Calculated properties

orthorhombic MgB2C2 (Cmce), p-type carriers; r2SCAN+SOC (remark: The undoped crystal's own electrons and holes change the coefficient by 10 μV/K or more up to 10¹⁸ per cm³ at 900 K, and the second set's often at heavier doping and lower temperature too. Those values hang on the gap, and on giving electrons and holes the same relaxation time. r2SCAN usually makes a gap too narrow. HSE06 gives these bands a gap of 1.85 eV); maximum PF/τ at 300 K 22 ×10¹⁰ W/(m K² s); maximum PF/τ at 600 K 69 ×10¹⁰ W/(m K² s); maximum PF/τ at 900 K 110 ×10¹⁰ W/(m K² s)